First-principles data

single Ag atom adsorbed at the B step edge (triangular microfacet) of Rh(111)
functional: DFT-PBEsol
remark: the same calculation in r2SCAN+rVV10 missed its lab check on metal adatoms
E_ads(step foot) relative to the gas-phase atom (negative = exothermic): -3.340 eV